First-principles data

1. amorphous In-Ga-Zn oxide (In:Ga:Zn = 2:3:1), O atom (bonded to 2 In and 2 Ga at 1.90 to 2.37 Å), defect-free, quenched sample 2: LAK on r2SCAN geometries (remark: such values missed their lab check; a learned potential made the glass) quadrupole coupling C_Q of ¹⁷O -2.74 MHz
2. In-Ga-Zn oxide (amorphous, 2:2:1 metal atomic ratio), O atom (bonded to 2 In, 1 Ga and 1 Zn; to 1 In, 1 Ga and 2 Zn without the defect; 3.31 Å from the defect) at interstitial H (charge -1; as a hydroxyl; nearest metals Zn at 2.5 Å, In at 2.6 Å, In at 2.6 Å, Zn at 2.9 Å and Ga at 3.0 Å): HSE06 on r2SCAN geometries (remark: such values missed their lab check; a learned potential made the glass; metals trap two of the electrons, and in HSE06 such forms are almost never as stable as charge +1; includes a lasting rearrangement of the glass) quadrupole coupling C_Q of ¹⁷O -3.17 MHz